Computed values

When Zn-Si codoped zincblende GaN with 8.33% and 8.33% of the cations replaced, respectively (stress-free, one quasi-random Ga40Zn4Si4N48 cell) is calculated with DFT (PBEsol) (remark: not checked against measurements), the energy above the wurtzite phase is -15.0 meV per formula unit.

We ran DFT (LDA) on layered hexagonal (held flat) AlN with B on 16.7% of the cation sites, with the dopants confined to every second basal plane (stress-free, Al40B8N48 cell) (remark: not checked against measurements) and found that its energy above the wurtzite phase is 284.6 meV per formula unit.

We ran DFT (PBEsol) on rs-AlN with 12.5% Si and 4.17% charge-compensating vacancies on the cation sites (stress-free, one quasi-random Al40Si6N48 cell) (remark: the same calculation in r2SCAN+rVV10 missed its lab check) and found that its energy above the wurtzite phase is 219.5 meV per formula unit.

When zinc blende ZnO with Ti on 2.08% of the cation sites and compensating vacancies on 2.08% of the cation sites (stress-free, one quasi-random Zn46TiO48 cell) is calculated with DFT (LDA) (remark: not checked against measurements), the energy above the wurtzite phase is 14.9 meV per formula unit.

When layered hexagonal (held flat) AlN with O on 6.25% of anion sites and compensating vacancies on 2.08% of cation sites (stress-free, Al47N45O3 cell) is calculated with HSE06 on r²SCAN+rVV10 geometries (remark: not checked against measurements), the energy above the wurtzite phase is 197.6 meV per formula unit.

When lutetium-doped AlN, rocksalt phase, doping level 50% of cation sites (stress-free, one quasi-random Al24Lu24N48 cell) is calculated with DFT (r2SCAN) (remark: the same calculation in r2SCAN+rVV10 missed its lab check), the energy above the wurtzite phase is 195.7 meV per formula unit.

We ran r²SCAN+rVV10 on h-BN-like GaN with 12.5% Hf and 4.17% compensating vacancies on the cation sublattice, constrained to be planar (stress-free, one quasi-random Ga40Hf6N48 cell) (remark: not checked against measurements) and found that its energy above the wurtzite phase is 305.2 meV per formula unit.

When zinc blende ZnO with uncompensated vacancies on 2.08% of the O sites (stress-free, Zn48O47 cell) is calculated with DFT (LDA) (remark: not checked against measurements), the energy above the wurtzite phase is 11.2 meV per formula unit.

When h-BN-like Zn₀.₆₇Mg₀.₃₃O with 2.08% Ti and 2.08% compensating vacancies on the cation sublattice, constrained to be planar (stress-free, one quasi-random Zn30Mg16TiO48 cell) is calculated with DFT (LDA) (remark: not checked against measurements), the energy above the wurtzite phase is 22.8 meV per formula unit.

When Be-doped layered hexagonal ZnO (8.33% of cation sites, layers held flat) (stress-free, one quasi-random Zn44Be4O48 cell) is calculated with DFT (PBEsol) (remark: not checked against measurements), the energy above the wurtzite phase is 148.8 meV per formula unit.

When yttrium-doped AlN, rocksalt phase, doping level 25% of cation sites (stress-free, one quasi-random Al36Y12N48 cell) is calculated with DFT (r2SCAN) (remark: the same calculation in r2SCAN+rVV10 missed its lab check), the energy above the wurtzite phase is 415.2 meV per formula unit.

We ran DFT (r2SCAN) on layered hexagonal AlN co-doped with 16.7 cat% Zn and 8.33 cat% Ta, held flat (stress-free, one quasi-random Al36Zn8Ta4N48 cell) (remark: not checked against measurements) and found that its energy above the wurtzite phase is 214.3 meV per formula unit.

We ran DFT (LDA) on scandium-doped GaN, rocksalt phase, doping level 20.8% of cation sites (stress-free, one quasi-random Ga38Sc10N48 cell) (remark: the same calculation in r2SCAN+rVV10 missed its lab check) and found that its energy above the wurtzite phase is 505.0 meV per formula unit.

When h-BN-like Al₀.₆₇Sc₀.₃₃N with 12.5% Hf and 4.17% compensating vacancies on the cation sublattice, constrained to be planar (stress-free, one quasi-random Al24Sc16Hf6N48 cell) is calculated with DFT (LDA) (remark: not checked against measurements), the energy above the wurtzite phase is 10.5 meV per formula unit.

We ran r²SCAN+rVV10 on rs-GaN with 25 cation% Zn and 12.5 cation% Nb (stress-free, one quasi-random Ga30Zn12Nb6N48 cell) (remark: this method missed its lab check) and found that its energy above the wurtzite phase is 582.3 meV per formula unit.

We ran HSE06 on r²SCAN+rVV10 geometries on O-doped zinc-blende Al₀.₈₃Sc₀.₁₇N with 12.5% anion substitution and compensating cation vacancies on 4.17% of cation sites (stress-free, one quasi-random Al38Sc8N42O6 cell) (remark: not checked against measurements) and found that its energy above the wurtzite phase is 75.0 meV per formula unit.

When Lu-doped layered hexagonal AlN (4.17% of cation sites, layers held flat) (stress-free, one quasi-random Al46Lu2N48 cell) is calculated with DFT (r2SCAN) (remark: not checked against measurements), the energy above the wurtzite phase is 222.2 meV per formula unit.

We ran DFT (LDA) on B-doped layered hexagonal Al₀.₇₅Sc₀.₂₅N (12.5% of cation sites, layers held flat) (stress-free, one quasi-random Al30Sc12B6N48 cell) (remark: not checked against measurements) and found that its energy above the wurtzite phase is 160.5 meV per formula unit.

We ran DFT (PBEsol) on rock salt ZnO with Sr on 8.33% of the cation sites (stress-free, one quasi-random Zn44Sr4O48 cell) (remark: the same calculation in r2SCAN+rVV10 missed its lab check) and found that its energy above the wurtzite phase is 205.7 meV per formula unit.

When layered hexagonal GaN co-doped with 16.7 cat% Zn and 16.7 cat% Ti, held flat (stress-free, one quasi-random Ga32Zn8Ti8N48 cell) is calculated with r²SCAN+rVV10 (remark: not checked against measurements), the energy above the wurtzite phase is 305.1 meV per formula unit.

We ran DFT (LDA) on rock salt AlN with Cr on 25% of the cation sites (stress-free, one quasi-random Al36Cr12N48 cell) (remark: the same calculation in r2SCAN+rVV10 missed its lab check; a structure has almost no gap, so the k-mesh may be too coarse; a structure wasn't relaxed in its final electronic state; an electronic state is unsure) and found that its energy above the wurtzite phase is -138.0 meV per formula unit.

When Ca-doped layered hexagonal ZnO (33.3% of cation sites, layers held flat) (stress-free, one quasi-random Zn32Ca16O48 cell) is calculated with DFT (PBEsol) (remark: not checked against measurements), the energy above the wurtzite phase is 59.1 meV per formula unit.

We ran DFT (r2SCAN) on zinc-blende-type Al₀.₆₇Sc₀.₃₃N alloyed with Hf, with cation-site fractions of 18.8% Hf and 6.25% compensating vacancies (stress-free, one quasi-random Al20Sc16Hf9N48 cell) (remark: not checked against measurements) and found that its energy above the wurtzite phase is 197.8 meV per formula unit.

When La-doped layered hexagonal Al₀.₈₃Sc₀.₁₇N (4.17% of cation sites, layers held flat) (stress-free, one quasi-random Al38Sc8La2N48 cell) is calculated with r²SCAN+rVV10 (remark: not checked against measurements), the energy above the wurtzite phase is 205.6 meV per formula unit.

We ran DFT (LDA) on layered hexagonal GaN (layers constrained to be planar) doped with 6.25% Ca on the cation sublattice and charge-compensated by 2.08% vacancies on the N sublattice (stress-free, one quasi-random Ga45Ca3N47 cell) (remark: not checked against measurements) and found that its energy above the wurtzite phase is 395.1 meV per formula unit.

We ran DFT (LDA) on h-BN-like AlN with 18.8% Hf and 6.25% compensating vacancies on the cation sublattice, constrained to be planar (stress-free, one quasi-random Al36Hf9N48 cell) (remark: not checked against measurements) and found that its energy above the wurtzite phase is 54.9 meV per formula unit.

We ran DFT (r2SCAN) on zinc blende AlN doped with 33.3% Lu on the cation sites (stress-free, one quasi-random Al32Lu16N48 cell) (remark: not checked against measurements) and found that its energy above the wurtzite phase is 96.4 meV per formula unit.

We ran DFT (PBEsol) on scandium-doped AlN, rocksalt phase, doping level 41.7% of cation sites (stress-free, one quasi-random Al28Sc20N48 cell) (remark: the same calculation in r2SCAN+rVV10 missed its lab check) and found that its energy above the wurtzite phase is -90.7 meV per formula unit.

When Zn-Hf codoped zincblende AlN with 12.5% and 12.5% of the cations replaced, respectively (stress-free, one quasi-random Al36Zn6Hf6N48 cell) is calculated with HSE06 on r²SCAN+rVV10 geometries (remark: not checked against measurements), the energy above the wurtzite phase is 35.1 meV per formula unit.

When In-doped layered hexagonal GaN (25% of cation sites, layers held flat) (stress-free, one quasi-random Ga36In12N48 cell) is calculated with HSE06 on r²SCAN+rVV10 geometries (remark: not checked against measurements), the energy above the wurtzite phase is 445.7 meV per formula unit.

When Y-doped layered hexagonal GaN (4.17% of cation sites, layers held flat) (stress-free, one quasi-random Ga46Y2N48 cell) is calculated with DFT (LDA) (remark: not checked against measurements), the energy above the wurtzite phase is 448.0 meV per formula unit.

We ran DFT (r2SCAN) on zinc blende AlN doped with 4.17% B on the cation sites (stress-free, one quasi-random Al46B2N48 cell) (remark: not checked against measurements) and found that its energy above the wurtzite phase is 46.6 meV per formula unit.